First-principles data

Within N12, a cesium iodate(1 1 0) slab [Pmn2₁, no. 31] (15.0 Å thick layer) is found to have a CBM depth below vacuum of 2.09 eV.

a CePtZn(0 0 1) slab [Pnma, no. 62] (4.0 Å thick layer) was studied in PET-OMat-S (machine-learned potential), where its specific surface energy equals 0.56 J/m^2.

MgScTiS4 [Imma] was studied in r²SCAN, where its density of electronic states g(E) within roughly 0.4 eV on either side of the Fermi level equals 0.251 states/eV per atom, its spin polarization near E_F equals 93.71 % and its maximum local spin moment equals 0.840 Bohr magnetons.

A neutral Pd-on-La antisite defect (PdLa) (8-fold site) in La₂PdGe₂ [C2/m, no. 12] (30-atom host supercell, chemical potentials taken from the elemental phases) was studied in r²SCAN, where its defect formation energy equals 1.97 eV.

VW4CN4 [P3m1] was studied in r²SCAN, where its cell parameter a equals 2.855 angstrom and its lattice parameter c equals 14.05 angstrom.

CrIr₃ [Pm3̄m, no. 221] was studied in GGA-PBEsol, where its density of electronic states g(E) within roughly 0.4 eV on either side of the Fermi level equals 0.754 states/eV per atom, its spin polarization near E_F equals 35.88 % and its maximum local spin moment equals 1.632 Bohr magnetons.

Within HSEsol, HfNbCN [P3m1, no. 156] is found to have a density of electronic states g(E) within roughly 0.4 eV on either side of the Fermi level of 0.250 states/eV per atom.

A Nb substitutional on Ta (NbTa) in KNaLaTaO₅ [P4/nmm, no. 129] (1-in-4 replacement) was studied in HSE, where its cell parameter a equals 5.798 angstrom, its lattice parameter c equals 8.318 angstrom, its ⟨d⟩ from the doped site to its 5 NNs equals 1.925 angstrom and its volume change per atom equals -0.118 %.

Within r²SCAN, a neutral In interstitial in InAl5As5Sb [Cm] (36-atom cell, from the pure elements) is found to have a defect formation energy of 3.27 eV.

Within HSE, Li2B2Se3S [C2] is found to have an average distance from Se to its 2 nearest neighbors of 2.072 angstrom and an average distance from S to its 2 nearest neighbors of 1.922 angstrom.

Within LAK, a neutral Hf-on-vanadium antisite defect (Hf(V)) in Hf₂VN₃ [P3̄m1, no. 164] (24-atom host supercell, chemical potentials taken from the elemental phases) (remark: doubtful: it includes the strain energy of another functional's geometry) is found to have a defect formation energy of -1.29 eV.

Ir₂YO₆ [P3̄1m, no. 162] was studied in HISS (remark: doubtful: this method may have relaxed the cell to another structure than the given one), where its density of electronic states g(E) within roughly 0.4 eV on either side of the Fermi level equals 0.077 states/eV per atom and its spin polarization near E_F equals -99.91 %.

La₅P₄S [I4/mmm, no. 139] was studied in r²SCAN, where its heat of formation equals -1.99 eV atom⁻¹.

Within PET-MAD-S 1.6 (machine-learned potential), Ti₅NbC₂ [Pm, no. 6] is found to have a modulus of rigidity (Hill average) of 55.98 GPa, an E_VRH of 149.1 GPa, a maximum zone-centre phonon frequency ω_max of the modelled cell of 681.9 cm-1, a mixing energy relative to Nb₃C and Ti₃C in the Pmmn structure of 9.309 meV atom⁻¹, a ν (Hill average) of 0.331 and a longitudinal sound velocity v_l (polycrystalline) of 6.615 km s⁻¹.

The neutral Y self-interstitial (Yᵢ) in LaYSc₆ [P6̄m2, no. 187] (24-atom host supercell, chemical potentials taken from the elemental phases) was studied in HSE (remark: doubtful: it includes the strain energy of another functional's geometry), where its defect formation energy equals 1.45 eV.

W substituting for Nb in Sr3Nb4O12 [Im-3] (1 in 8) was studied in vdW-DF2, where its substitution energy equals 2.33 eV.